With HSE06 on r2SCAN geometries, we obtain for a Zn atom (bonded to 4 O; to 5 O without the defect; 2.44 Å from the defect) at an O vacancy holding one H (charge +1; as H on metal; the missing O was bonded to 2 Ga and 1 Zn; nearest metals Ga at 1.9 Å, Zn at 2.4 Å, Ga at 2.9 Å, Ga at 3.0 Å and In at 3.5 Å) in amorphous-phase InGaZnO4 (remark: such values missed their lab check; a learned potential made the glass) a ⁶⁷Zn NMR quadrupolar coupling parameter C_Q of 27.1 MHz.